Calculated properties

ωB97M-V//ωB97X-D3(BJ) gives the gas-phase dissociative ionization e⁻ + WSCl2 → WCl2 + S⁺ + 2 e⁻ (remark: not checked against measurements; a ground state's spin is unsure) a thermodynamic threshold (T = 0 K) of 15.83 eV.
BEEF-vdW on rescaled rev-vdW-DF2 geometries gives a single P-for-Al substitution in the terminating Al plane of NiAl(100) (remark: the same calculation in rev-vdW-DF2 missed its lab check on pure metals; metastable, as the impurity lies lower away from the site; reference state: run without spin, though it may be magnetic) a solute segregation energy (zero at the corresponding site 5.7 Å deep, negative where this site is more stable) of -1.31 eV.
r2SCAN gives Sn occupying Cu sites at the (211) twin boundary of θ-CuAl2 (Cu-site substitution at the site of greatest compression, GB area per solute 0.74 nm²) (remark: not checked against measurements; a lower, rearranged form isn't counted) an E_seg relative to a substitutional site in bulk CuAl2 (negative if bound) of 0.00 eV.
HSE06-D3(BJ)//r²SCAN+rVV10 gives the reaction GeH3SiH3(g) → GeH3* + SiH3* (dissociative adsorption; the two halves go to opposite ends of two neighbouring dimers) at whichever two nearby dimer atoms give the lowest path (bare Si and bare Si) on unpassivated, adsorbate-free Si(001) surface, 2×1 (A = 2.36 nm² per surface cell) (remark: r2SCAN+rVV10 missed its lab check on barriers; other bonds change too) an activation barrier from the adsorbed state of 0.56 eV, a TS energy vs. separated reactants of -0.35 eV, a reverse reaction barrier of 3.17 eV and a maximum uphill energy along the reaction pathway, from any state to any later one of 0.56 eV.
LAK on r²SCAN geometries gives an H atom (neighbours Zn at 1.64 Å (which has 3 O); nearest O at 2.53 and 2.71 Å) with the most spin in its sphere at an O vacancy holding two H (charge +1; as two H on metals; the missing O was bonded to 2 Ga and 2 Zn; nearest metals Ga at 1.8 Å, Zn at 2.1 Å, Ga at 2.7 Å, Zn at 3.0 Å and Zn at 3.6 Å) in amorphous InGaZnO4 of low density (5.24 g/cm³) (remark: a learned potential made the glass; the structure isn't a minimum in HSE06; this form is never the stable one in HSE06) a spin-up minus spin-down s-electron count in the atomic PAW sphere of 0.207 electrons.
RPBE ΔSCF on r²SCAN+rVV10 geometries predicts that a C atom (bonded to H and 2 O) of intact adsorbed HCOOH on bare TiN(100) surface (areal coverage of 0.86 per square nanometer) (remark: not checked against measurements; at best metastable, as a reacted form is lower) has a ΔEB(C 1s) with Φ of the adsorbate-free surface added, referenced to the C site bonded to H and 2 O in gaseous HCOOH of -5.48 eV.
r2SCAN predicts that an O atom (bonded to 3 In and 1 Zn; 2.74 Å from the defect) at an O vacancy holding one H (charge -1; as H on metal; the missing O was bonded to 3 In; nearest metals In at 1.9 Å, In at 2.0 Å, In at 2.4 Å, In at 2.7 Å and Zn at 4.0 Å) in amorphous oxide of In and Zn in the atomic ratio 5:1 (remark: such values missed their lab check; a learned potential made the glass; the structure isn't a minimum in HSE06; it may ionize in a larger cell; metals trap two of the electrons, and in HSE06 such forms are almost never as stable as charge +1) has an electric quadrupole coupling constant C_Q of the O-17 nucleus of 2.12 MHz and an asymmetry ηQ of the quadrupole coupling tensor of 0.89.
ωB97M-V//ωB97X-D3(BJ) predicts that gaseous GaCl(NH2) (name: amidochlorogallium) has a Ga 4s weight in the excess-electron MO of the relaxed anion of 46 %, a Ga 4p weight in the excess-electron MO of the relaxed anion of 20 %, a Cl 3p weight in the excess-electron MO of the relaxed anion of 16 %, a N 2p weight in the excess-electron MO of the relaxed anion of 8 %, a fraction of the relaxed anion's excess-electron orbital outside the occupied free-atom shells of 5 % and an RMS radius of the excess-electron orbital in the relaxed anion of 2.0 Å.
ωB97M-V//r²SCAN+rVV10 predicts that the reaction Si3H8 → SiH2(SiH3)* + SiH3* (opening one of the surface's Si-O bonds) on dried non-crystalline SiO2 featuring exposed, strained Si sites and free OH groups at an areal density of 1.4 nm⁻² (A = 1.45 nm² per cell) (remark: not checked against measurements; one patch of a glass that a learned potential made; the slab has a lower form) has a reaction energy from the separated reactants to the adsorbed products of -1.47 eV.
transition-state theory on RPBE//r²SCAN+rVV10 gives the etch step (*N)2(*NH)Si(NH2) + HBr(g) → (*N)2(*NH)SiBr + NH3(g) (HBr replacing NH2) on β-Si3N4(0001) with surface densities of 6.0 NH2/nm² and 6.0 NH/nm² (surface area of 1.50 nm² per cell) (remark: r2SCAN+rVV10 missed its lab check on barriers; a higher saddle may lie on the way; the saddle covers only a later part of the step) a log10 r (r in s⁻¹ per free site) from the gas phase at 1 Torr, 25 °C of -20.7, a log10 r (r in s⁻¹ per free site) from the gas phase at 1 Torr, 250 °C of -10.7, a log10 r (r in s⁻¹ per free site) from the gas phase at 1 Torr, 600 °C of -5.3, a log10 of the rate constant of crossing the barrier in s⁻¹ from the start of the path, 25 °C of -20.1, a log10 of the rate constant of crossing the barrier in s⁻¹ from the start of the path, 250 °C of -5.8 and a log10 of the rate constant of crossing the barrier in s⁻¹ from the start of the path, 600 °C of 1.9.
ωB97X-D3(BJ) predicts that the saddle point for the gas-phase MoOCl4 + AlH(CH3)2 → MoH(O)Cl3 + Al(CH3)2Cl ligand-exchange reaction (step 2 of 2 on the singlet surface) has a molybdenum–chlorine distance for the bond that the reaction cleaves of 2.94 Å, a MBO of the Mo–Cl bond that breaks in the reaction of 0.33, an aluminum–hydrogen distance for the bond that the reaction cleaves of 1.82 Å, a MBO of the Al–H bond that breaks in the reaction of 0.21, a r(Mo–H) for the bond made in the reaction of 1.76 Å and a Mo-H Mayer bond order (bond formed by the reaction) of 0.66.
B3LYP-D4/C-PCM with no outer waters predicts that aqueous [RuF(OH)3(H2O)2] (octahedral, triplet) has a harmonic wavenumber of the highest-frequency mode of 3800 cm⁻¹.
PBEsol on HSE06 geometries predicts that a Si dangling bond (backed by three O) with added O (charge -1; 3.0 Å into the amorphous SiO2 from the interface; nearest its centre are O at 0.8 Å, Si at 0.8 Å and H at 1.6 Å) in a stack of SiO2 film on the Si(001) substrate (remark: atoms' shifts narrowly missed their lab check; one small model of the interface; a bond of the stack has broken) has an initial-state O 1s BE with the defect minus that without it, for one atom 4.2 Å from the defect center of -0.54 eV, an initial-state O 1s BE with the defect minus that without it, for one atom 4.3 Å from the defect center of -0.53 eV, an initial-state Si 2p BE with the defect minus that without it, for one atom 4.4 Å from the defect center of -1.72 eV and an initial-state O 1s BE with the defect minus that without it, for one atom 4.4 Å from the defect center of -0.41 eV.
LDA gives wz-AlN:Zn,Ti with 8.33% Zn and 8.33% Ti as percentages of all cation sites ((0001) film, +2% epitaxial strain, one Al40Zn4Ti4N48 SQS supercell, single-domain state) (remark: not checked against measurements) a second-order elastic constant C11 of 336 GPa, a second-order elastic constant C12 of 125 GPa, a second-order elastic constant C13 of 119 GPa, a second-order elastic constant C33 of 256 GPa and a second-order elastic constant C44 of 112 GPa.
PBEsol with spin–orbit coupling + Landauer transport gives the (11-22) twin boundary of TaN with the WC structure (remark: the same calculation in r2SCAN missed its lab check on pure metals' clean boundaries; sensitive to the cell, as the crystal has few channels; may not be converged) a RA of 151 fΩ m², a mean electron reflection probability of 71.0 % and a conductance per area from the Landauer formula of 0.004708 ×10¹⁵ S/m².
B2GP-PLYP-D3(BJ)//ωB97X-D3(BJ) gives the gas-phase dissociative ionization e⁻ + GaF2 → GaF⁺ + F + 2 e⁻ (remark: not checked against measurements) a thermodynamic threshold (T = 0 K) of 13.44 eV.
B2GP-PLYP-D3(BJ)//ωB97X-D3(BJ) predicts that the SiBr2⁺ + F + 2e⁻ channel in electron ionization of gaseous SiFBr2 (remark: not checked against measurements) has a thermodynamic threshold (T = 0 K) of 13.79 eV.
r²SCAN+rVV10 on rescaled r²SCAN geometries predicts that interstitial C in CoSi (space group P213) (most stable site, C taken from CH4 with release of H2) (remark: not checked against measurements) has a dissolution energy neglecting zero-point vibrations of 5.68 eV and an E_sol incl. r2SCAN ZPE of 5.15 eV.
r2SCAN gives H at an interstitial site paired with a C substitutional on O in monoclinic HfO2 (space group P2_1/c) (O site surrounded by 4 Hf atoms averaging 2.20 Å away, m_tot(q = -2) = 1 μB, m_tot(q = -3) = 0 μB) (remark: one charge is never the lowest (negative U); the pair isn't bound at some charges; such values missed their lab check) a 0 K emission peak width (FWHM) for capture of a CBM electron by the -2 charge state of 0.49 eV.
ωB97X-D3(BJ) gives gaseous FeCpMe(CO) (name: carbonyl(cyclopentadienyl)(methyl)iron) a Hirshfeld spin population of the methyl group of -0.03 and an integrated spin density on the CO ligand (Hirshfeld partitioning) of -0.03.
HSE06 on r²SCAN geometries gives an O atom (bonded to 1 In and 2 Ga at 1.83 to 2.14 Å) in amorphous oxide of In and Ga in the atomic ratio 1:2 (quenched structure 2, no defects) (remark: such values missed their lab check; a learned potential made the glass) an electric quadrupole coupling constant C_Q of the O-17 nucleus of 5.55 MHz.
HSE06-D3//r²SCAN+rVV10 gives NH3 adsorbed on GaN(0001), with OH on three in four of the top Ga atoms and H2O on the rest (coverage 0.95 per nm², reacted: NH4 (with H from the surface, unbound)) (remark: not checked against measurements; the slab has an unscreened polarization field; the surface is metastable, as it has a lower form; other products may be lower) a reactive adsorption energy relative to the gas-phase molecule (negative = exothermic) of -0.97 eV.
PBE0-D3(BJ)//ωB97X-D3(BJ) gives the gas-phase dissociative ionization e⁻ + SiCl(NH3) → Si(NH3) + Cl⁺ + 2 e⁻ (remark: not checked against measurements) a thermodynamic threshold (T = 0 K) of 17.27 eV.
r²SCAN+rVV10 predicts that an unsupported (100) nanosheet comprising 6 cationic layers of m-Hf0.5Zr0.5O2 (P21/c) (alternating Hf and Zr planes, 1 HCl adsorbed per 27 Å² cell on each surface) (remark: not checked against measurements; sensitive to the arrangement of H; the k-mesh can miss a band edge) has an ionisation energy I measured to the upper of the slab's two vacuum levels of 8.28 eV, an ionization energy of the surface with the lower vacuum level of 8.24 eV, an electron affinity (E_vac − EC), higher-E_vac face of 4.36 eV, an electron affinity relative to the lower of the film's two vacuum levels of 4.32 eV and a calculated electronic band gap (counting any surface states) of 3.92 eV.